DFT results

According to r2SCAN+rVV10, bcc Nb(110) on cubic Y<sub>3</sub>Al<sub>5</sub>O<sub>12</sub>(110) has a d<sub>min</sub> (film–substrate) of 1.98 Å. According to r2SCAN+rVV10, tetragonal HfSiS(001) on tetragonal AlInP<sub>2</sub>(100) [zincblende (110)], coincidence cell 2 has a d<sub>min</sub> (film–substrate) of 3.18 Å and an interface dipole Δ of -0.111 eV. At the r2SCAN+rVV10 level, cubic HfC(100) on tetragonal BAsO<sub>4</sub>(100), coincidence cell 2 shows a d<sub>min</sub> (film–substrate) of 2.33 Å and an interface dipole Δ of -0.547 eV. At the r2SCAN+rVV10 level, NaTl-type LiGa(110) on monoclinic Al<sub>2</sub>O<sub>3</sub>(100) shows a d<sub>min</sub> (film–substrate) of 1.96 Å and an interface dipole Δ of 0.828 eV.